Calculated properties

- Cs4Fe4O9 [P-3]: r2SCAN+rVV10 highest magnetic moment on any atom 3.44 μB, magnetization 0.00 T, energy of the lowest non-ferromagnetic order relative to the ferromagnetic state -411 meV per magnetic atom
- NbSiSe4Br4 [P1], treated as non-magnetic: r2SCAN+rVV10 heat of formation -0.73 eV per atom
- Na2SiO3 [Cmc21]: r2SCAN meta-GGA calculated minimum direct energy gap 4.93 eV
- Li3FeO4 [Cmmm]: r2SCAN+U highest magnetic moment on any atom 2.53 μB, magnetization 0.00 T, magnitude of the spin polarization at the Fermi level 0.0 %, energy of the lowest non-ferromagnetic order relative to the ferromagnetic state -5.1 meV per magnetic atom